Calculated properties

1. SrTiO3 perovskite, (001) film clamped to the lattice of BaSnO3, space group Ima2: r2SCAN+rVV10 (remark: not checked against measurements) total-energy difference (strained minus stress-free cell) 224.4 meV per formula unit, mean in-plane stress σ_∥ (tension positive) 8.5 GPa, biaxial misfit strain (+ tensile, − compressive) 5.74 %